According to DFT (LDA), a neutral tellurium monovacancy (site 2 of 3) in Cd$_{4}$SeTe$_{3}$ (No. 7) (32 atoms per supercell, pure elements as reference) (remark: doubtful: it includes the strain energy of another functional's geometry) has a defect formation enthalpy ΔH$_{f}$ of 2.79 eV. At the DFT (PBEsol) level, a neutral Ni vacancy in Hf3Rh3Ni2B (P-62m) (27-atom cell, from the pure elements) shows a defect formation enthalpy ΔH$_{f}$ of 1.69 eV. According to BEEF-vdW, a neutral nickel monovacancy in Ag$_{2}$Cu$_{3}$NiSn$_{2}$ (No. 6) (32 atoms per supercell, pure elements as reference) (remark: doubtful: it includes the strain energy of another functional's geometry) has a defect formation enthalpy ΔH$_{f}$ of 0.43 eV. According to hybrid DFT (HSE06), a neutral germanium antisite on the aluminum site in Hf$_{4}$AlGe$_{7}$ (No. 5) (48 atoms per supercell, pure elements as reference) (remark: doubtful: it includes the strain energy of another functional's geometry) has a defect formation enthalpy ΔH$_{f}$ of 0.26 eV. According to TM, a neutral silver antisite on the indium site (site 2 of 2) in NaAgIn$_{2}$Te$_{4}$ (No. 82) (32 atoms per supercell, pure elements as reference) (remark: doubtful: it includes the strain energy of another functional's geometry) has a defect formation enthalpy ΔH$_{f}$ of 2.12 eV. At the DFT (r2SCAN) level, a neutral In vacancy (site 1 of 4) in MgY2In9 (P4/mmm) (24-atom cell, from the pure elements) (remark: doubtful) shows a defect formation enthalpy ΔH$_{f}$ of 0.43 eV. According to PET-OMAD-S (machine-learned potential), a neutral Te vacancy in PdTe (R-3m) (28-atom cell, Te-rich) (remark: doubtful: it includes the strain energy of another functional's geometry) has a defect formation enthalpy ΔH$_{f}$ of 1.62 eV. At the r2SCAN+SOC level, a neutral palladium monovacancy in Ti$_{6}$PdAu (No. 200) (32 atoms per supercell, pure elements as reference) (remark: doubtful: it includes the strain energy of another functional's geometry) shows a defect formation enthalpy ΔH$_{f}$ of 4.22 eV.